Simulation summary

formula, space group, functional, result
SrYOsO6, P-31c, DFT (r2SCAN), density of states at the Fermi level with spin-orbit coupling 0.41 per eV per atom
TaReSi, Ima2, DFT (r2SCAN), density of states at the Fermi level with spin-orbit coupling 0.33 per eV per atom
LaPtAu2, C2/c, DFT (r2SCAN), density of states at the Fermi level with spin-orbit coupling 0.35 per eV per atom
Yb2FeAl3, R-3m, DFT (r2SCAN), density of states at the Fermi level with spin-orbit coupling 1.52 per eV per atom
Y3Zn3Sn2, Cmcm, DFT (r2SCAN), density of states at the Fermi level with spin-orbit coupling 0.43 per eV per atom
Ti4SnSbN2, P-6m2, DFT (r2SCAN), density of states at the Fermi level with spin-orbit coupling 0.63 per eV per atom
Y2CoPt4Ge3, P-4m2, DFT (r2SCAN), density of states at the Fermi level with spin-orbit coupling 0.53 per eV per atom
U2In3Sn3, Pmmm, DFT (r2SCAN), density of states at the Fermi level with spin-orbit coupling 0.57 per eV per atom
Y4SbPTe2, P2/m, r2SCAN+rVV10, density of states at the Fermi level with spin-orbit coupling 0.40 per eV per atom
Ta6NbAl, Cmmm, DFT (r2SCAN), density of states at the Fermi level with spin-orbit coupling 1.04 per eV per atom; binding energy per atom relative to free atoms (SOC included) 6.95 eV per atom
SrMgIr, Pnma, DFT (r2SCAN), density of states at the Fermi level with spin-orbit coupling 0.47 per eV per atom
Ba2MgSbO6, Fm-3m, DFT (r2SCAN), density of states at the Fermi level with spin-orbit coupling 0.52 per eV per atom
YCuAuSi2, I-4m2, DFT (r2SCAN), density of states at the Fermi level with spin-orbit coupling 0.20 per eV per atom
Mg2PtAg, Fm-3m, DFT (r2SCAN), density of states at the Fermi level with spin-orbit coupling 0.30 per eV per atom
Zr2NbPt, P4/mmm, DFT (r2SCAN), density of states at the Fermi level with spin-orbit coupling 0.84 per eV per atom; binding energy per atom relative to free atoms (SOC included) 6.19 eV per atom
Zr4IrPd3, Pm, DFT (r2SCAN), density of states at the Fermi level with spin-orbit coupling 0.70 per eV per atom
Cs3TlMn2Cl9, P-3m1, r2SCAN+U+rVV10, density of states at the Fermi level with spin-orbit coupling 0.11 per eV per atom
Zr5PdSb3, P63/mcm, DFT (r2SCAN), density of states at the Fermi level with spin-orbit coupling 0.61 per eV per atom
Ti3Nb3Au, P-1, DFT (r2SCAN), density of states at the Fermi level with spin-orbit coupling 1.03 per eV per atom
Mg2PtAl6, P-3m1, DFT (r2SCAN), density of states at the Fermi level with spin-orbit coupling 0.32 per eV per atom; binding energy per atom relative to free atoms (SOC included) 3.61 eV per atom
La6AuZn2, Fmmm, DFT (r2SCAN), density of states at the Fermi level with spin-orbit coupling 0.80 per eV per atom
Ba2CuAu3As4, P-4m2, DFT (r2SCAN), density of states at the Fermi level with spin-orbit coupling 0.41 per eV per atom
TiCrIr6, P-6m2, DFT (r2SCAN), density of states at the Fermi level with spin-orbit coupling 0.59 per eV per atom; binding energy per atom relative to free atoms (SOC included) 6.29 eV per atom
LiAuSn, P63/mmc, DFT (r2SCAN), density of states at the Fermi level with spin-orbit coupling 0.26 per eV per atom
CaPd15Bi4, P4/mmm, DFT (r2SCAN), density of states at the Fermi level with spin-orbit coupling 0.42 per eV per atom
Ba6Au2In, Immm, DFT (r2SCAN), density of states at the Fermi level with spin-orbit coupling 0.79 per eV per atom
YMg2Au2Zn2, R-3m, DFT (r2SCAN), density of states at the Fermi level with spin-orbit coupling 0.43 per eV per atom
Li4PtHgGe2, P-4m2, DFT (r2SCAN), density of states at the Fermi level with spin-orbit coupling 0.24 per eV per atom
Y2NiPt, Amm2, DFT (r2SCAN), density of states at the Fermi level with spin-orbit coupling 0.73 per eV per atom; binding energy per atom relative to free atoms (SOC included) 5.32 eV per atom
TaTeS, P21/m, r2SCAN+rVV10, density of states at the Fermi level with spin-orbit coupling 0.49 per eV per atom
LaYAu2, P4/mmm, DFT (r2SCAN), density of states at the Fermi level with spin-orbit coupling 0.57 per eV per atom
Li3PuBr8, C2/m, r2SCAN+rVV10, density of states at the Fermi level with spin-orbit coupling 0.54 per eV per atom